{"compound": "rhombohedral zinc indium gallium oxide ZnInGaO4", "space_group": "R3m", "system": "Ti atom occupying an In lattice site, ordered host, 1×10²⁰ defects per cm³ in charge state +1, at 300 K, within the RTA, excluding free-carrier scattering", "method": "PBEsol (partly with r²SCAN force constants) + T-matrix and Boltzmann transport", "remark": "the same calculation in r2SCAN missed its lab check on dopants that give free carriers; the defect's scattering is probably a little low; the change in the bonds probably reaches beyond the atoms calculated; the real, disordered material conducts heat much less well", "phonon frequency at 50% thermal conductivity accumulation [THz]": 1.5, "phonon MFP at 50% thermal conductivity accumulation [nm]": 230}
{"compound": "w-AlN", "system": "vanadium atom occupying an Al lattice site, charge q = 0, 2S = 2, n_def = 1×10²⁰ cm⁻³, T = 300 K, BTE-RTA", "method": "HSE06 (partly with r²SCAN force constants) + T-matrix and Boltzmann transport", "remark": "the same calculation in r2SCAN missed its lab check; leaves out scattering by the defect's spin or reorientation", "phonon frequency at 50% thermal conductivity accumulation [THz]": 3.6, "phonon MFP at 50% thermal conductivity accumulation [nm]": 450}
{"compound": "beta-Ga2O3", "space_group": "C2/m", "system": "vacancy on O's site, threefold (two octahedral Ga neighbors) O site, charge +2, no free-carrier scattering, 1e20 defects/cm³, 300 K, relaxation-time approximation", "method": "HSE06 (partly with r²SCAN force constants) + T-matrix and Boltzmann transport", "remark": "the same calculation in r2SCAN missed its lab check on dopants that give free carriers; the defect's scattering is probably a little low; a lower structure may have been missed; this charge state may not be the stable one", "phonon frequency at 50% thermal conductivity accumulation [THz]": 2.1, "phonon MFP at 50% thermal conductivity accumulation [nm]": 56}
{"compound": "sphalerite ZnSe", "system": "Mg atom occupying a Zn lattice site, defect charge q = 0, n_def = 1 × 10^20 cm^-3, T = 300 K, RTA solution", "method": "HSE06 (partly with r²SCAN force constants) + T-matrix and Boltzmann transport", "remark": "the same calculation in r2SCAN missed its lab check", "phonon frequency at 50% thermal conductivity accumulation [THz]": 1.4, "phonon MFP at 50% thermal conductivity accumulation [nm]": 92}
{"compound": "rutile SnO2", "space_group": "P42/mnm", "system": "Na on Sn's site, charge -3, no free-carrier scattering, 1e20 defects/cm³, 300 K, relaxation-time approximation", "method": "HSE06 (partly with r²SCAN force constants) + T-matrix and Boltzmann transport", "remark": "the same calculation in r2SCAN missed its lab check on dopants that give free carriers; the defect's scattering is probably a little low; the change in the bonds probably reaches beyond the atoms calculated", "phonon frequency at 50% thermal conductivity accumulation [THz]": 2.4, "phonon MFP at 50% thermal conductivity accumulation [nm]": 87}
{"compound": "cubic BAs", "system": "F atom occupying an As lattice site, q = -1, spin 1/2, with off-center relaxation of F, defects at 1×10²⁶ m⁻³, 300 K, single-mode relaxation-time approximation, phonon-electron scattering omitted", "method": "HSE06 (partly with r²SCAN force constants) + T-matrix and Boltzmann transport", "remark": "the same calculation in r2SCAN missed its lab check on dopants that give free carriers; leaves out scattering by the defect's spin or reorientation", "phonon frequency at 50% thermal conductivity accumulation [THz]": 1.9, "phonon MFP at 50% thermal conductivity accumulation [nm]": 680}
{"compound": "3C-SiC", "space_group": "F-43m", "system": "Li interstitial, BTE-RTA, T = 300 K, q = +1, n_def = 1e20 cm⁻³, carrier-phonon scattering not included", "method": "HSE06 (partly with r²SCAN force constants) + T-matrix and Boltzmann transport", "remark": "the same calculation in r2SCAN missed its lab check on dopants that give free carriers; the defect's scattering is probably a little low; may not be converged in the phonon mesh", "phonon frequency at 50% thermal conductivity accumulation [THz]": 4.5, "phonon MFP at 50% thermal conductivity accumulation [nm]": 800}
{"compound": "zinc-blende Ge0.5Si0.5", "space_group": "F-43m", "system": "Er atom occupying a Si lattice site, relaxation time approximation at 300 K, ordered supercell, defect charge +1, Er displaced from the lattice site after relaxation, defect density 1e20 cm^-3, excluding scattering by free carriers", "method": "HSE06 (partly with r²SCAN force constants) + T-matrix and Boltzmann transport", "remark": "the same calculation in r2SCAN missed its lab check on dopants that give free carriers; rough, as its electronic state depends on the k-points; the real, disordered material conducts heat much less well", "phonon frequency at 50% thermal conductivity accumulation [THz]": 1.2, "phonon MFP at 50% thermal conductivity accumulation [nm]": 150}
{"compound": "zinc-blende InAs", "space_group": "F-43m", "system": "Er atom occupying an In lattice site, defect charge q = 0, n_def = 1 × 10^20 cm^-3, T = 300 K, RTA solution", "method": "PBEsol (partly with r²SCAN force constants) + T-matrix and Boltzmann transport", "remark": "the same calculation in r2SCAN missed its lab check; the host's gap nearly or wholly closes in this functional", "phonon frequency at 50% thermal conductivity accumulation [THz]": 0.86, "phonon MFP at 50% thermal conductivity accumulation [nm]": 190}
{"compound": "zinc-blende GaAs", "system": "W interstitial, defect charge q = 0, n_def = 1 × 10^20 cm^-3, T = 300 K, RTA solution", "method": "r²SCAN + T-matrix and Boltzmann transport", "remark": "this method missed its lab check", "phonon frequency at 50% thermal conductivity accumulation [THz]": 1.2, "phonon MFP at 50% thermal conductivity accumulation [nm]": 210}
{"compound": "alpha-Al2O3", "space_group": "R-3c", "system": "Ir on Al's site, neutral, 1e20 defects/cm³, 300 K, relaxation-time approximation", "method": "r²SCAN + T-matrix and Boltzmann transport", "remark": "this method missed its lab check", "phonon frequency at 50% thermal conductivity accumulation [THz]": 4.8, "phonon MFP at 50% thermal conductivity accumulation [nm]": 26}
{"compound": "zinc-blende BN", "system": "Mo atom occupying a B lattice site, 300 K, defect conc. 1E20/cm3, q = +1, 2 unpaired e⁻, relaxation-time approx., excl. free-carrier scattering", "method": "r²SCAN + T-matrix and Boltzmann transport", "remark": "this method missed its lab check on dopants that give free carriers; the defect's scattering is probably a little low; leaves out scattering by the defect's spin or reorientation", "phonon frequency at 50% thermal conductivity accumulation [THz]": 12, "phonon MFP at 50% thermal conductivity accumulation [nm]": 93}